formula, symmetry, system, theory, remark, result
PbSe, -, "sheet, +1% biaxial strain in its plane", DFT-PBEsol, -, direction-averaged hole mass m_h (harmonic mean) 0.123 m0; ΔE vs. the undeformed cell 2.219 meV per atom; average in-plane stress (tensile positive) 0.797 N/m
MoSSe, -, "2D form, uniaxial strain of -0.75% in the sheet plane, transverse to the shortest primitive vector", DFT-PBE, doubtful, valence band maximum below the vacuum level 6.00 eV
GeHf2N4, "Pm, #6", -, mBJ, -, effective mass of electrons 0.49 m0
Cs4PtNiH4, P4/mmm, -, MACE-MPA-0 (machine-learned potential), -, min. optical phonon freq. at Γ (imag. as negative) 19.99 1/cm
RbV3O6F, "R-3, #148", -, PBE+U, -, unit-cell parameter a 9.231 angstrom; unit-cell edge length c 10.77 angstrom
Ni9Pt2Pd intermetallic, "P4/mmm, #123", -, DFT-PBE, -, net spin moment 0.60 μB per atom
Cr4Sn2O9F2, "C2/m, #12", -, PBE+U, -, max. atomic spin moment m_s 2.750 μ_B
ordered Ga0.2Al0.8P, "Imm2, #44", [010] axis strained uniaxially by +1%, DFT (LDA), -, calculated minimum vertical band gap 1.433 eV
Ga3AlP3As, Cm, -3% uniaxial strain along [010], WC, -, calculated band gap E_g 1.05 eV
copper telluride (Cu2Te), "Fm-3m, #225", external pressure of 6 GPa, DFT-PBE, -, volume 18.3 Å³/atom
Zn3InGaO6, R3m, "+3.6% uniaxial strain along [1-100], other dimensions held", DFT-PBEsol, -, direction-averaged hole mass m_h (harmonic mean) 0.885 m0; ΔE vs. the undeformed cell 10.58 meV per atom; applied uniaxial stress (σ > 0 for tension) 7.821 GPa
WTaS2Se2, "P3m1, #156", -, SCAN, -, electronic density of states near the Fermi level (within about 0.2 eV) 0.412 states/eV per atom